{"compound": "Sc5SbSe4", "space_group": "R-3m", "method": "the RPA on the bulk modulus (on r2SCAN's orbitals)", "random phase approximation (RPA) bulk modulus B [GPa]": 80.6}
{"compound": "InSbTe₃", "space_group": "P2₁/m", "method": "r2SCAN+rVV10", "shear modulus G [GPa]": 14, "Young's modulus [GPa]": 37}
{"compound": "Cu3Nb2O8", "space_group": "P-1", "method": "DFT (r2SCAN)", "formation enthalpy [eV atom⁻¹]": -1.88}
{"compound": "Bi2GeTe4", "space_group": "R-3m", "method": "r2SCAN+rVV10", "computed Eg (direct) [eV]": 0.87, "lab value": "band gap 0.23 eV"}